DFT results

At the r2SCAN molecular dynamics level, the recoil ejection of HfCl from the surface of amorphous HfO2 with 6.7 OH per nm², then with OH replaced by Cl at 0.8 per nm² (HfCl recoiling as a unit along the outward normal, bound to the surface by 6 Hf–O bonds, its Hf initially 2.19 Å below the uppermost atom, 1.19 nm² supercell at 0 K) (remark: not checked against measurements; a learned potential made the glass) shows an estimated kinetic energy of outward center-of-mass motion of escaped HfCl(OH)4 for a recoil of 15.53 eV of 0.47 eV, an estimated kinetic energy of outward center-of-mass motion of escaped HfCl(OH)4 for a recoil of 17.67 eV of 2.59 eV and an estimated kinetic energy of outward center-of-mass motion of escaped HfCl(OH)4 for a recoil of 29.45 eV of 13.14 eV.